Simulation summary

SiH3N(CH3)2/HfSi(210) (Si termination, lattice parameters b < c < a) by r²SCAN+rVV10//rev-vdW-DF2 (remark: the same calculation in rev-vdW-DF2 missed its lab check on binding energies) => adsorption Gibbs free energy ΔG_ads(T, p) at T = 200 °C and p = 10 Pa, harmonic approximation -0.46 eV, adsorption Gibbs free energy ΔG_ads(T, p) at T = 300 °C and p = 10 Pa, harmonic approximation -0.17 eV, adsorption Gibbs free energy ΔG_ads(T, p) at T = 400 °C and p = 10 Pa, harmonic approximation 0.12 eV
β-Si3N4 [#176], P_Si–P_Si complex, charge -1, spin 1/2, about C1 symmetry by PBEsol on HSE06 geometries (remark: this charge is never the stable one) => sum of N atomic spin populations 0.34 electrons, sum of P atomic spin populations 0.53 electrons, sum of Si atomic spin populations 0.13 electrons
α-GaN, H_i–N_i complex, charge +1, spin 1/2, about C1 symmetry, nucleus: Ga with 4 N at 1.95 to 1.97 Å, 2.91 Å from the atom with the most spin by DD-PBE0 on HSE06 geometries (remark: the isotropic part lacks core polarization) => isotropic hyperfine parameter a(⁶⁹Ga) -12.5 MHz, ⁶⁹Ga anisotropic hyperfine parameter b (A∥ = a + 2b) 0.85 MHz
180° domain wall parallel to (21-30) in GaP (wurtzite, P6_3mc), an IDB* with a kink every 2½ cells, whose step moves those kinks, at +3% biaxial strain across the polar axis by r²SCAN+rVV10 (remark: not checked against measurements; small changes of the gap are unreliable) => calculated electronic band gap (of a single domain, on the supercell's k-mesh) 1.17 eV, calculated electronic band gap (with the walls, on the supercell's k-mesh) 1.12 eV, VBM energy measured from the VBM of a single domain 0.04 eV, conduction band edge relative to a single domain's -0.01 eV
gas-phase ligand exchange Pt(MeCp)(CH3)3 + Al(CH3)2Cl → Pt(MeCp)(CH3)2Cl + Al(CH3)3 by transition-state theory with Eckart tunneling on ωB97M-V//ωB97X-D3(BJ) (remark: not checked against measurements) => log10 of the high-pressure-limit rate constant (cm³ molecule⁻¹ s⁻¹) at 100 °C -28.4, log10 of the high-pressure-limit rate constant (cm³ molecule⁻¹ s⁻¹) at 200 °C -25.8, log10 of the high-pressure-limit rate constant (cm³ molecule⁻¹ s⁻¹) at 300 °C -24.0, log10 of the high-pressure-limit rate constant (cm³ molecule⁻¹ s⁻¹) at 400 °C -22.8
amorphous InGaZnO4, O atom (bonded to 1 In, 1 Ga and 1 Zn; 3.54 Å from the defect) at an O vacancy (charge 0; the missing O was bonded to 2 Ga and 1 Zn; nearest metals Ga at 1.4 Å, Ga at 1.5 Å, Zn at 2.8 Å, In at 2.9 Å and In at 3.4 Å) by DFT-r2SCAN (remark: such values missed their lab check; a learned potential made the glass; includes a lasting rearrangement of the glass) => electric quadrupole coupling constant C_Q of the O-17 nucleus 6.02 MHz, asymmetry parameter of the nuclear quadrupole interaction 0.05
gas-phase electron-impact dissociative ionization e + RuCl2Br2 → RuCl2Br⁺ + Br + 2e by PBE0-D3(BJ)//ωB97X-D3(BJ) (remark: not checked against measurements; a ground state's spin is unsure) => thermodynamic threshold (T = 0 K) 11.32 eV
benzotriazole adsorbed on bare Cu2O(111), coverage 0.81 per nm², intact by ωB97M-V//r²SCAN+rVV10 => adsorption energy, defined as E(adsorbate/surface) − E(surface) − E(free adsorbate) -2.01 eV
amorphous In-Zn oxide (In:Zn = 1:3), O atom (bonded to 2 In and 2 Zn; 3.42 Å from the defect) at interstitial H (charge +1; as a hydroxyl; nearest metals Zn at 2.3 Å, In at 2.7 Å, Zn at 2.7 Å, Zn at 2.8 Å and In at 2.8 Å) by LAK on r²SCAN geometries (remark: such values missed their lab check; a learned potential made the glass) => electric quadrupole coupling constant C_Q of the O-17 nucleus -2.22 MHz
C2H5/Mo(111) adsorption system by rev-vdW-DF2 => net charge of the adsorbed species by Bader analysis -0.52 e, change in work function due to adsorption of one adsorbate per 1.2 nm² -0.29 eV, highest-frequency harmonic mode of the adsorbate 2921 cm⁻¹
Ir(cyclo[CCHCHCHCH])(cod) adsorbed on Ir(211), cod: 1,5-cyclooctadiene by r²SCAN+rVV10//rev-vdW-DF2 (remark: the same calculation in rev-vdW-DF2 missed its lab check; some starts fell apart, so it may be short-lived) => energy of formation from Ir(s), CH4(g) and H2(g) 10.70 eV
amorphous In-Zn oxide (In:Zn = 1:2), O atom (bonded to 1 In and 2 Zn at 1.97 to 2.05 Å), defect-free, quenched sample 2 by r²SCAN with semicore states (remark: such values missed their lab check; a learned potential made the glass; the sign means little, as η is near 1) => electric quadrupole coupling constant C_Q of the O-17 nucleus -3.34 MHz